Computed values

## Ba3(AsO4)As in R3m, no. 160
HSE06 hybrid DFT results
computed band-gap energy: 1.70 eV

## CsCuZrSe3 in Cmcm, no. 63
HSE06 hybrid DFT results
computed band-gap energy: 1.00 eV